{"compound": "(101)-oriented α-cristobalite SiO2 with 4.9 single surface silanol groups per square nanometer", "system": "etch step (*NH)Si(CH3)3 + HF(g) → *NH2 + SiF(CH3)3(g) (HF breaking the last Si-N back bond), cell area 1.63 nm²", "method": "HSE06-D3(BJ)//r2SCAN+rVV10 with a CCSD(T) cluster correction", "remark": "r2SCAN+rVV10 missed its lab check on barriers; a higher saddle may lie on the way; the saddle covers only a later part of the step", "ΔE‡ relative to the adsorbed reactants [eV]": 0.51, "ETS (relative to separated reactants) [eV]": -0.12, "maximum energy increase from any state to any later state along the reaction path, counting desorption [eV]": 0.53}